Calculated properties

YBiV2O8 in I-4m2 by HSE06 -> heat of formation -2.57 eV/atom
YZr3 in P63/mmc, (0001) surface, 7.8 Å film by mBEEF (remark: doubtful: it includes the strain energy of another functional's geometry) -> γ_surf 1.46 J/m^2
Ti3MoC4 in C2/m by r2SCAN -> heat of formation -0.84 eV/atom
Nb6Mo5Al in C2/m, zirconium substituting for niobium (Zr_Nb) (next to 2 Al, 6 Mo and 6 Nb), 1 in 12 by r2SCAN -> unit-cell edge length a 7.920 angstrom, length of lattice vector b 13.73 angstrom, cell parameter along the c axis 4.545 angstrom, average distance from the dopant site to its 14 nearest neighbors 3.009 angstrom, per-atom volume change ΔV/V0 0.852 %
HfTeH2 in R3m, (11-20) surface, 7.1 Å film by sX-LDA -> computed energy gap 1.28 eV
FeCo3Ni2 in P3m1 by PBEsol -> volume 10.5 Å³/atom
Rb2Be8As5P in P2/m by PET-MAD-S 1.6 (machine-learned potential) -> heat of formation -0.31 eV/atom
Ca3Zn2Ga9 in C2/m by PBEsol -> mean density of states in a window of roughly ±0.4 eV centred on EF 0.333 states/eV per atom
CuAsO2, neutral vacant oxygen site (Va_O) in a sheet, 32-atom cell by HISS (remark: doubtful) -> electron affinity 2.02 eV
MgRh2 in Fd-3m, Ba substituting for Mg, 1 in 8 by PET-OMat-S (machine-learned potential) -> substitution energy E_sub 1.38 eV
CoNi2Al4 in R-3m, (0001) surface, 19.4 Å film by MACE-MPA-0 (machine-learned potential) -> γ_surf 1.59 J/m^2
KNaTeBr6 in P312, neutral argon interstitial defect (Ar_i), 27-atom cell, from the pure elements by BLYP (remark: doubtful: it includes the strain energy of another functional's geometry) -> defect formation energy 0.67 eV